At the optB86b-vdW level, MgCuAgHfTe4 in I-4, No. 82 (remark: doubtful: it includes the strain energy of another functional's geometry) shows an enthalpy of mixing ΔH_mix from the I-42m end members MgCu2HfTe4 and MgAg2HfTe4 of -2.530 meV per atom.